First-principles data

At the r²SCAN+U level, FeP3O11 in C2/c (at a temperature of 300 K) shows a κ_lat (a axis) of 3.9 W m-1 K-1, a lattice thermal conductivity along the b axis of 1.5 W m-1 K-1 and a lattice thermal conductivity κ_l in the c direction of 2.8 W m-1 K-1.
According to r²SCAN, CaGaO(BO3) in Ccc2 has a n (E ∥ a) of 1.644, a n (E ∥ b) of 1.617 and a refractive index for light polarized along the c axis of 1.678.